Computed values

We ran r²SCAN on SnGa5Ti4 (P4/m) and found that its σ_abs/V for a small spherical nanoparticle in water at λ = 400–700 nm is 13 μm²/μm³ and its σ_abs/V for a small spherical nanoparticle in water at λ = 700–1350 nm is 5.2 μm²/μm³.
When Ga2Cu2Ba (C2/c) is calculated with r²SCAN, the σ_abs/V for a small spherical nanoparticle in water at λ = 400–700 nm is 20 μm²/μm³ and the σ_abs/V for a small spherical nanoparticle in water at λ = 700–1350 nm is 5.9 μm²/μm³.
When Zr2InSb3 (P-4m2) is calculated with r²SCAN, the σ_abs/V for a small spherical nanoparticle in water at λ = 400–700 nm is 8.4 μm²/μm³ and the σ_abs/V for a small spherical nanoparticle in water at λ = 700–1350 nm is 5.9 μm²/μm³.
We ran r2SCAN+rVV10 on Sc3Te4 (R3m) and found that its σ_abs/V for a small spherical nanoparticle in water at λ = 400–700 nm is 11 μm²/μm³ and its σ_abs/V for a small spherical nanoparticle in water at λ = 700–1350 nm is 4.7 μm²/μm³.
When Au15Pt (P-6m2) is calculated with r²SCAN, the σ_abs/V for a small spherical nanoparticle in water at λ = 400–700 nm is 27 μm²/μm³ and the σ_abs/V for a small spherical nanoparticle in water at λ = 700–1350 nm is 2.6 μm²/μm³.
We ran r²SCAN on Fe3V2Ge (P63/mmc) and found that its σ_abs/V for a small spherical nanoparticle in water at λ = 400–700 nm is 12 μm²/μm³ and its σ_abs/V for a small spherical nanoparticle in water at λ = 700–1350 nm is 4.6 μm²/μm³.
We ran r²SCAN on Cu2Ni6N (Fm-3m) and found that its σ_abs/V for a small spherical nanoparticle in water at λ = 400–700 nm is 17 μm²/μm³ and its σ_abs/V for a small spherical nanoparticle in water at λ = 700–1350 nm is 6.0 μm²/μm³.
We ran r²SCAN on Al3Pt4ScSr2 (P-4m2) and found that its σ_abs/V for a small spherical nanoparticle in water at λ = 400–700 nm is 26 μm²/μm³ and its σ_abs/V for a small spherical nanoparticle in water at λ = 700–1350 nm is 6.3 μm²/μm³.
We ran r²SCAN on FeCuP (P4/nmm) and found that its σ_abs/V for a small spherical nanoparticle in water at λ = 400–700 nm is 15 μm²/μm³ and its σ_abs/V for a small spherical nanoparticle in water at λ = 700–1350 nm is 3.8 μm²/μm³.
When PtNiTe4 (P2/m) is calculated with r2SCAN+rVV10, the σ_abs/V for a small spherical nanoparticle in water at λ = 400–700 nm is 17 μm²/μm³ and the σ_abs/V for a small spherical nanoparticle in water at λ = 700–1350 nm is 4.0 μm²/μm³.
We ran r²SCAN on zinc (R-3m) and found that its σ_abs/V for a small spherical nanoparticle in water at λ = 400–700 nm is 4.7 μm²/μm³ and its σ_abs/V for a small spherical nanoparticle in water at λ = 700–1350 nm is 3.9 μm²/μm³.
We ran r²SCAN on Pt2PdSc (P4/mmm) and found that its σ_abs/V for a small spherical nanoparticle in water at λ = 400–700 nm is 8.2 μm²/μm³ and its σ_abs/V for a small spherical nanoparticle in water at λ = 700–1350 nm is 4.7 μm²/μm³.
We ran r²SCAN on SnNi6Zr (P4/mmm) and found that its σ_abs/V for a small spherical nanoparticle in water at λ = 400–700 nm is 15 μm²/μm³ and its σ_abs/V for a small spherical nanoparticle in water at λ = 700–1350 nm is 2.7 μm²/μm³.
We ran r²SCAN on Zn2Ni3Sr (P6/mmm) and found that its σ_abs/V for a small spherical nanoparticle in water at λ = 400–700 nm is 23 μm²/μm³ and its σ_abs/V for a small spherical nanoparticle in water at λ = 700–1350 nm is 4.6 μm²/μm³.
We ran r²SCAN on Ga2Sr3Si2 (Immm) and found that its σ_abs/V for a small spherical nanoparticle in water at λ = 400–700 nm is 12 μm²/μm³ and its σ_abs/V for a small spherical nanoparticle in water at λ = 700–1350 nm is 4.6 μm²/μm³.
We ran r²SCAN on Ca2AgIn7 (P-4m2) and found that its σ_abs/V for a small spherical nanoparticle in water at λ = 400–700 nm is 11 μm²/μm³ and its σ_abs/V for a small spherical nanoparticle in water at λ = 700–1350 nm is 4.6 μm²/μm³.
We ran r²SCAN on Ir5WNb4 (P4/mmm) and found that its σ_abs/V for a small spherical nanoparticle in water at λ = 400–700 nm is 8.3 μm²/μm³ and its σ_abs/V for a small spherical nanoparticle in water at λ = 700–1350 nm is 6.2 μm²/μm³.
When Pt2Ga2Al (P-3m1) is calculated with r²SCAN, the σ_abs/V for a small spherical nanoparticle in water at λ = 400–700 nm is 14 μm²/μm³ and the σ_abs/V for a small spherical nanoparticle in water at λ = 700–1350 nm is 9.1 μm²/μm³.
We ran r²SCAN on W5Ta3 (P4/mmm) and found that its σ_abs/V for a small spherical nanoparticle in water at λ = 400–700 nm is 12 μm²/μm³ and its σ_abs/V for a small spherical nanoparticle in water at λ = 700–1350 nm is 4.8 μm²/μm³.
We ran r²SCAN on TaLi4O5 (I4/m) and found that its σ_abs/V for a small spherical nanoparticle in water at λ = 400–700 nm is 4.5 μm²/μm³ and its σ_abs/V for a small spherical nanoparticle in water at λ = 700–1350 nm is 19 μm²/μm³.
We ran r²SCAN on neptunium monocarbide (R-3m) and found that its σ_abs/V for a small spherical nanoparticle in water at λ = 400–700 nm is 17 μm²/μm³ and its σ_abs/V for a small spherical nanoparticle in water at λ = 700–1350 nm is 7.5 μm²/μm³.
When GaMgBa (Pnma) is calculated with r²SCAN, the σ_abs/V for a small spherical nanoparticle in water at λ = 400–700 nm is 16 μm²/μm³ and the σ_abs/V for a small spherical nanoparticle in water at λ = 700–1350 nm is 6.9 μm²/μm³.
When PdSr2Si3 (P6/mmm) is calculated with r²SCAN, the σ_abs/V for a small spherical nanoparticle in water at λ = 400–700 nm is 13 μm²/μm³ and the σ_abs/V for a small spherical nanoparticle in water at λ = 700–1350 nm is 9.3 μm²/μm³.
We ran r²SCAN on CaMg6Zn2 (P4/mmm) and found that its σ_abs/V for a small spherical nanoparticle in water at λ = 400–700 nm is 8.5 μm²/μm³ and its σ_abs/V for a small spherical nanoparticle in water at λ = 700–1350 nm is 2.4 μm²/μm³.
We ran r2SCAN+rVV10 on RhTe2S6 (C2/m) and found that its σ_abs/V for a small spherical nanoparticle in water at λ = 400–700 nm is 5.3 μm²/μm³ and its σ_abs/V for a small spherical nanoparticle in water at λ = 700–1350 nm is 2.6 μm²/μm³.
When Zn2Ti2C (R-3m) is calculated with r²SCAN, the σ_abs/V for a small spherical nanoparticle in water at λ = 400–700 nm is 14 μm²/μm³ and the σ_abs/V for a small spherical nanoparticle in water at λ = 700–1350 nm is 2.9 μm²/μm³.
When ScIrAl2 (Cmcm) is calculated with r²SCAN, the σ_abs/V for a small spherical nanoparticle in water at λ = 400–700 nm is 18 μm²/μm³ and the σ_abs/V for a small spherical nanoparticle in water at λ = 700–1350 nm is 5.4 μm²/μm³.
When Sc3Ru2RhAl3 (P-62m) is calculated with r²SCAN, the σ_abs/V for a small spherical nanoparticle in water at λ = 400–700 nm is 13 μm²/μm³ and the σ_abs/V for a small spherical nanoparticle in water at λ = 700–1350 nm is 4.4 μm²/μm³.
When Sc5SiS4 (I4/m) is calculated with r²SCAN, the σ_abs/V for a small spherical nanoparticle in water at λ = 400–700 nm is 19 μm²/μm³ and the σ_abs/V for a small spherical nanoparticle in water at λ = 700–1350 nm is 20 μm²/μm³.
We ran r²SCAN on Zn4MgGe (F-43m) and found that its σ_abs/V for a small spherical nanoparticle in water at λ = 400–700 nm is 5.4 μm²/μm³ and its σ_abs/V for a small spherical nanoparticle in water at λ = 700–1350 nm is 1.5 μm²/μm³.
We ran r²SCAN on GaPt6Si (I-42m) and found that its σ_abs/V for a small spherical nanoparticle in water at λ = 400–700 nm is 12 μm²/μm³ and its σ_abs/V for a small spherical nanoparticle in water at λ = 700–1350 nm is 3.6 μm²/μm³.
When Rh7Zr4Ge6 (Im-3m) is calculated with r²SCAN, the σ_abs/V for a small spherical nanoparticle in water at λ = 400–700 nm is 11 μm²/μm³ and the σ_abs/V for a small spherical nanoparticle in water at λ = 700–1350 nm is 2.6 μm²/μm³.